## gallium vanadium sulfide (Ga2V3S6) [P-3]
r²SCAN+rVV10 results
largest atomic moment: 2.09 μB
magnetisation: 0.00 T
lead of parallel spins over the best other order: -151 meV per magnetic atom

## α-elemental mercury
r²SCAN+rVV10 results
density: 13.37 g/cm³
cohesive energy: 0.74 eV/atom
states at Fermi level: 0.293 per eV per atom
observed: density 14.19 g/cm³ (solid, frozen solid), cohesive energy 68 kJ/mol, or 0.705 eV per atom (solid)

## RbAgSnBi2 [C2/m]
DFT-r2SCAN results
net moment: 0.00 μB per atom

## Zr4PtSi4 [C2/m]
DFT-r2SCAN results
volume: 17.3 Å³ per atom

## cerium cobalt carbide (CeCoC) [P2_1/c]
DFT-r2SCAN results
remark: not an altermagnet
spin polarisation of a current along its best direction: 0.00 %
largest altermagnetic splitting: 0.00 eV
mean altermagnetic splitting: 0.000 eV

## ScCrCAs(21-30) [P6_3mc]
DFT-r2SCAN results
surface energy: 1.49 J/m²

## indium(III) antimonide [C2/m]
r²SCAN+rVV10 results
net moment: 0.00 μB per atom

## nickel hafnium oxide (NiHfO3) [R3c]
r²SCAN+U results
energy of formation: -2.77 eV per atom